First-principles data

Formula	Space group	Functional	Remark	Result
monoclinic VTaMg4As6	Cm	r2SCAN meta-GGA	-	volume per atom 25.7 Å3/atom
orthorhombic SnZn2AuLa	Imm2	optB88-vdW	doubtful: it includes the strain energy of another functional's geometry	heat of formation -0.49 eV/atom
hexagonal In2Mg	P-62m	DFT (PBEsol)	-	calculated energy gap 0.00 eV
tetragonal PbTe2	I4/mcm	r2SCAN meta-GGA	without LO-TO splitting	maximum zone-center phonon frequency (no LO-TO splitting) 180 1/cm